| formula | symmetry | system | theory | remark | result |
|---|---|---|---|---|---|
| Ag3 Zn1 | Pm-3m, no. 221 | - | AM05 | - | density of states within about 0.2 eV of the Fermi level 0.260 states/eV per atom; mean Fermi velocity 12.71 10⁵ m/s |
| Co3 Si1 Sn3 | Cm, no. 8 | -1% equibiaxial strain in (001) | LDA | - | density of states within about 0.2 eV of the Fermi level 0.586 states/eV per atom; energy relative to the unstrained cell 1.651 meV/atom; mean in-plane stress, positive in tension -1.694 GPa |
| Cu1 Ge1 O2 | - | 2D sheet | LDA | doubtful | density of states within about 0.2 eV of the Fermi level 0.215 states/eV per atom |
| Ni6GeSi2 | P-6 | at 9 GPa | PBEsol | - | density of states within about 0.2 eV of the Fermi level 0.383 states/eV per atom |
| NbWSe4 | P-6m2 | -1.2% biaxial strain in the (0001) plane | GFN1-xTB (tight binding) | - | density of states within about 0.2 eV of the Fermi level 0.777 states/eV per atom; energy relative to the unstrained cell 2.421 meV/atom; mean in-plane stress, positive in tension -1.869 GPa |
| Cu1 Pb2 S6 W1 | I4/m, no. 87 | - | PBEsol | - | density of states within about 0.2 eV of the Fermi level 0.575 states/eV per atom |
| B1 cadmium telluride | - | -1.5% equibiaxial strain in (001) | rSCAN | - | density of states within about 0.2 eV of the Fermi level 0.337 states/eV per atom; mean Fermi velocity 5.204 10⁵ m/s; energy relative to the unstrained cell 4.019 meV/atom; mean in-plane stress, positive in tension -1.584 GPa |
| Cu1 Mn3 Zn4 | Cmmm, no. 65 | [010]–[001] shear strain: +1.2% | PBEsol | - | density of states within about 0.2 eV of the Fermi level 0.661 states/eV per atom; spin polarisation near the Fermi level -47.01 %; largest spin moment on one atom 2.725 μB; energy relative to the unstrained cell 0.352 meV/atom; shear stress 0.812 GPa |
| Ag1 Na1 Se1 | Pmmm, no. 47 | under 15 GPa pressure | PBEsol+D3(BJ) | - | density of states within about 0.2 eV of the Fermi level 0.269 states/eV per atom |
| Al5 Ti3 | Pmmm, no. 47 | - | PBE | - | density of states within about 0.2 eV of the Fermi level 0.583 states/eV per atom |
| Pd1 Si4 Ti3 | Pm, no. 6 | -2% equibiaxial strain in (001) | r2SCAN | - | density of states within about 0.2 eV of the Fermi level 0.580 states/eV per atom; energy relative to the unstrained cell 7.023 meV/atom; mean in-plane stress, positive in tension -4.098 GPa |
| Hf1 N3 Ti1 Zr1 | P3m1, no. 156 | +2.25% equibiaxial strain in (0001) | PBE | - | density of states within about 0.2 eV of the Fermi level 0.354 states/eV per atom |